monoclinic F2 K2 O5 P2 (C2/c, no. 15) was studied in DFT (r2SCAN), where its vibrational free energy at 50 K equals 79 meV/atom, its vibrational free energy at 100 K equals 76 meV/atom, its vibrational free energy at 200 K equals 62 meV/atom, its vibrational free energy at 298 K equals 42 meV/atom, its vibrational free energy at 600 K equals -55 meV/atom and its vibrational free energy at 1000 K equals -236 meV/atom.
Within r2SCAN+rVV10, monoclinic Br1 H1 O1 Rb2 (P2_1/m, no. 11) is found to have a vibrational free energy at 50 K of 75 meV/atom, a vibrational free energy at 100 K of 68 meV/atom, a vibrational free energy at 200 K of 44 meV/atom, a vibrational free energy at 298 K of 9 meV/atom, a vibrational free energy at 600 K of -136 meV/atom and a vibrational free energy at 1000 K of -383 meV/atom.
Within DFT (r2SCAN), tetragonal Co2 In1 Nb2 Sb1 (I-42d, no. 122) is found to have a vibrational free energy at 50 K of 36 meV/atom, a vibrational free energy at 100 K of 33 meV/atom, a vibrational free energy at 200 K of 18 meV/atom, a vibrational free energy at 298 K of -8 meV/atom, a vibrational free energy at 600 K of -128 meV/atom and a vibrational free energy at 1000 K of -347 meV/atom.
Within DFT (r2SCAN), tetragonal B4 Li2 O7 (I4_1cd, no. 110) is found to have a vibrational free energy at 50 K of 120 meV/atom, a vibrational free energy at 100 K of 120 meV/atom, a vibrational free energy at 200 K of 115 meV/atom, a vibrational free energy at 298 K of 107 meV/atom, a vibrational free energy at 600 K of 54 meV/atom and a vibrational free energy at 1000 K of -63 meV/atom.
Within DFT (r2SCAN), hexagonal Al3 Ni2 Y1 (P6/mmm, no. 191) is found to have a vibrational free energy at 50 K of 41 meV/atom, a vibrational free energy at 100 K of 39 meV/atom, a vibrational free energy at 200 K of 26 meV/atom, a vibrational free energy at 298 K of 4 meV/atom, a vibrational free energy at 600 K of -107 meV/atom and a vibrational free energy at 1000 K of -313 meV/atom.
Within DFT (r2SCAN), rhombohedral B2 O6 Sn1 Zn1 (R-3, no. 148) is found to have a vibrational free energy at 50 K of 100 meV/atom, a vibrational free energy at 100 K of 99 meV/atom, a vibrational free energy at 200 K of 93 meV/atom, a vibrational free energy at 298 K of 81 meV/atom, a vibrational free energy at 600 K of 14 meV/atom and a vibrational free energy at 1000 K of -124 meV/atom.
Within DFT (r2SCAN), tetragonal ordered Mg0.5Cd0.5S (I-42d, no. 122) is found to have a vibrational free energy at 50 K of 39 meV/atom, a vibrational free energy at 100 K of 35 meV/atom, a vibrational free energy at 200 K of 18 meV/atom, a vibrational free energy at 298 K of -9 meV/atom, a vibrational free energy at 600 K of -133 meV/atom and a vibrational free energy at 1000 K of -357 meV/atom.
monoclinic Ba1 O8 P2 Th1 (C2/c, no. 15) was studied in DFT (r2SCAN), where its vibrational free energy at 50 K equals 84 meV/atom, its vibrational free energy at 100 K equals 81 meV/atom, its vibrational free energy at 200 K equals 71 meV/atom, its vibrational free energy at 298 K equals 53 meV/atom, its vibrational free energy at 600 K equals -33 meV/atom and its vibrational free energy at 1000 K equals -199 meV/atom.